{"compound": "reactant complex of the gas-phase ligand exchange Ru(acac)2(CO)2 + Al(CH3)3 → Ru(acac)(CH3)(CO)2 + Al(acac)(CH3)2", "system": "singlet; acac: acetylacetonate", "method": "ωB97X-D3(BJ)", "Al-O internuclear distance for the bond formed in going from reactants to products [Å]": 2.01, "Mayer bond order for the aluminum–oxygen bond established in the course of the reaction": 0.38}
{"compound": "product complex of the gas-phase ligand exchange Ni(acac)2 + AlH(CH3)2 → NiH(acac) + Al(acac)(CH3)2", "system": "triplet; acac: acetylacetonate", "method": "ωB97X-D3(BJ)", "Al-O internuclear distance for the bond formed in going from reactants to products [Å]": 1.85, "Mayer bond order for the aluminum–oxygen bond established in the course of the reaction": 0.60}
{"compound": "the gas-phase protolysis Al(CH3CH(CH3)O)(CH3)2 + CH3OH → Al(CH3O)(CH3)2 + CH3CH(CH3)OH", "method": "ωB97X-D3(BJ)", "d(Al-O) for the reacting bond of reactant 1 [Å]": 1.70, "BO_Mayer(Al–O) of the reacting bond in reactant 1": 1.14, "Al Hirshfeld charge (first reactant) [e]": 0.61, "length of the hydrogen–oxygen bond that reacts in the second reactant [Å]": 0.96, "Mayer's bond order for the reacting hydrogen-oxygen bond in the second-listed reactant": 0.98}